F at the coincidence interface of Cu(111) with bcc Ta(110) (substituting for Cu 1.4 Å from the interface plane, one solute atom per 0.78 nm², matched at 14:10 surface cells, rotated by 10.2°, Ta strained by 3.1% and -2.7%) was studied in DFT (r2SCAN) (remark: not checked against measurements; an idealized interface, with no sites tried inside the Ta), where its segregation energy relative to a substitutional site in bulk Cu (negative = favorable segregation) equals -1.11 eV.

Within DFT (r2SCAN), Mg segregant at the Ti-terminated Cu(111)/TiN(111) coincidence interface (substituting for Cu 1.1 Å from the interface plane, one solute atom per 0.66 nm², matched at 4:3 surface cells, rotated by 30°, TiN strained by -2.4% and -2.4%) (remark: not checked against measurements; an idealized interface, with no sites tried inside the TiN) is found to have a segregation energy relative to a substitutional site in bulk Cu (negative = favorable segregation) of 0.23 eV.

Zr at the Σ13 (320)[001] symmetric tilt grain boundary in fcc Cu (substituting for Cu 2.7 Å from the boundary plane, one solute atom per 0.69 nm²) was studied in DFT (r2SCAN) (remark: this method missed its lab check), where its segregation energy relative to a substitutional site in bulk Cu (negative = favorable segregation) equals -0.90 eV.

S at the Cu(111)/TaN(0001) coincidence interface with N-terminated WC-type TaN (solute occupying the most open Cu site, one per 0.66 nm², surface cells matched 4:3, rotated by 30°, TaN strained -0.6% and -0.6%) was studied in DFT (r2SCAN) (remark: not checked against measurements; an idealized interface, with no sites tried inside the TaN), where its segregation energy relative to a substitutional site in bulk Cu (negative = favorable segregation) equals 0.27 eV.

Zr at the Cu(111)/Ru(0001) coincidence interface (0.72 nm² of interface per solute atom, supercell with 13:12 surface cells, rotation angle 16.1°, in-plane strains in Ru of -2.7% and -2.7%) was studied in DFT (r2SCAN) (remark: not checked against measurements; an idealized interface, with no sites tried inside the Ru), where its minimum segregation energy over all sites, relative to a substitutional site in bulk Cu (negative if bound) equals -1.18 eV.

Within DFT (r2SCAN), interfacial Sn in the Cu(111)/Al<sub>2</sub>O<sub>3</sub>(0001) coincidence interface (alpha polymorph of Al<sub>2</sub>O<sub>3</sub>, O-terminated) (solute occupying the most open Cu site, one per 0.72 nm², surface cells matched 13:4, rotated by 13.9°, Al<sub>2</sub>O<sub>3</sub> strained -4.2% and -4.2%) (remark: not checked against measurements; an idealized interface, with no sites tried inside the Al2O3; the host has moments that may be an artifact) is found to have a segregation energy relative to a substitutional site in bulk Cu (negative = favorable segregation) of -0.20 eV.

Within DFT (r2SCAN), Ta at the coincidence interface of Cu(111) with Si-terminated 3C-SiC(111) (substituting for Cu 1.0 Å from the interface plane, one solute atom per 0.72 nm², matched at 13:9 surface cells, rotated by 13.9°, SiC strained by -1.4% and -1.4%) (remark: not checked against measurements; an idealized interface, with no sites tried inside the SiC) is found to have a segregation energy relative to a substitutional site in bulk Cu (negative = favorable segregation) of -1.07 eV.